Ca₂LaVN₄ in Pmn2₁, #31 by HSE06 -> calculated E_g^dir 2.77 eV, calculated SOC-corrected band gap 2.76 eV